Simulation summary

compound & space group & case & functional & remark & limiting barrier from cubic SiC by HSE06 at the most stable face [eV] \\
\hline
TaAlCa₂O₆ & #14 & (001)-oriented surface, against: SiC & band alignment (HSE06, as a correction to r2SCAN) & from the mean of two faces 1.8 eV apart; about 1.9 eV more on a face of like energy & -0.10 \\
YHfTaO6 & P21/c & (001) surface, against: SiC & band alignment (HSE06, as a correction to r2SCAN) & about 0.3 eV less on a face of like energy & 1.81 \\